At the PET-MAD-S 1.6 (machine-learned potential) level, Cs3AuI2 (#139) shows a bulk modulus of 9 GPa.
According to PET-OMAD-S (machine-learned potential), Tl6MoO12 (#148) has a bulk modulus of 127 GPa.
According to MACE-MPA-0 (machine-learned potential), Cd2HgZn2S5 (#160) has a bulk modulus of 54 GPa.
According to MACE-MPA-0 (machine-learned potential), In3NbTe2 (I4/mmm) (remark: doubtful: it relaxed to a cell whose proportions differ from the given one's by over 8%) has a bulk modulus of 39 GPa.
At the PET-OMat-S (machine-learned potential) level, VMoIrCu (Pmmm) shows a bulk modulus of 225 GPa.
According to PET-OMat-S (machine-learned potential), BeZnSi2SbP3 (#1) has a bulk modulus of 76 GPa.
At the PBEsol+D3 level, SrSbH (R3m) shows a bulk modulus of 33 GPa.
At the PBEsol level, HfTaCS (P-6m2) shows a bulk modulus of 210 GPa.
At the r2SCAN level, Hf4SnPbAs6 (#121) shows a bulk modulus of 108 GPa.
At the PBEsol level, IrCoSi2 (#4) shows a bulk modulus of 259 GPa.
At the PET-OMat-S (machine-learned potential) level, Ti2FeH2 (#139) shows a bulk modulus of 162 GPa.
At the r2SCAN level, GaAl6Sb3As4 (C2/m) shows a bulk modulus of 72 GPa.